DFT results

Compound & Space group & Theory & Minimum optical phonon frequency ω_min at the Γ point (imaginary modes negative) [cm^-1] \\
\hline
Au₃Cu₂Sb & Cmmm, no. 65 & r2SCAN meta-GGA & 11.23 \\